Simulation summary

formula & space group & functional & ΔHf [eV atom⁻¹] \\
\hline
CuCeNa2Cl8 & P-1, No. 2 & r2SCAN+U+rVV10 & -1.75 \\
In2AgLa & Cmcm, No. 63 & r2SCAN & -0.51 \\
MnCuLiCl6 & P42nm, No. 102 & r2SCAN+U & -1.23 \\
Al2Ni6Dy3 & Im-3m, No. 229 & r2SCAN & -0.56 \\